GGA-PBE run on Ba₃La₂Bi₃ (P4̄m2) finished: cell length a = 4.872 Å, cell length c = 14.06 Å, ρ = 6.552 g/cc, ⟨dNN⟩ = 3.512 Å